Within optB88-vdW on rev-vdW-DF2 geometries, an ordered monolayer of the alcohol C10H5F17O (R-OH → RO* + H*, R = 1H,1H,2H,2H-perfluorodecyl, H* on a surface anion) on bare (0001) surface of α-Al2O3 (areal density 3.41 nm⁻², 2-molecule supercell) (remark: not checked against measurements) is found to have a reaction energy per molecule (from the uncoated surface and the gas, negative if favourable) of -3.04 eV.